Computed values

At the B3LYP-D4/C-PCM level, the third transition state in the aqueous cleavage of the Mo-O bond of MoO2(OH)-OMoO2OH (a cluster model of MoO3) by two HF (3 further explicit waters, etchant at 1 mol/L, its parts already together, a path on which the metal first binds the new group; at this point: Mo-O breaks) shows a Mo–O(leaving group) distance of 3.307 Å and a magnitude of the imaginary frequency ν‡ of 43 cm⁻¹. At the B3LYP-D4/C-PCM level, the second transition state in the aqueous cleavage of the Mo-O bond of MoO2(OH)-OMoO2OH (a cluster model of MoO3) by H3PO4 (4 further explicit waters, etchant at 1 mol/L, a path on which the metal first binds the new group; at this point: H transfer) shows a Mo–O(leaving group) distance of 2.262 Å and a magnitude of the imaginary frequency ν‡ of 631 cm⁻¹. At the ωB97X-D3(BJ) level, MoO(CH3O)Cl3 + CH3OH → MoO(CH3O)2Cl2 + HCl (gas-phase protonolysis) shows a newly formed Mo–O bond distance in product 1 of 1.84 Å, a Mayer bond order between the newly bonded Mo and O atoms in the first product of 1.08, a Hirshfeld atomic charge of molybdenum in product 1 of 0.90 e, a length of the newly formed H–Cl bond in the second product of 1.28 Å and a MBO(H–Cl) for the new bond in the second product of 0.99. At the ωB97X-D3(BJ) level, Mo(CH3O)Cl4 + CH3OH → Mo(CH3O)2Cl3 + HCl (gas-phase protonolysis) shows a newly formed Mo–O bond distance in product 1 of 1.80 Å, a Mayer bond order between the newly bonded Mo and O atoms in the first product of 1.11, a Hirshfeld atomic charge of molybdenum in product 1 of 0.78 e, a length of the newly formed H–Cl bond in the second product of 1.28 Å and a MBO(H–Cl) for the new bond in the second product of 0.99.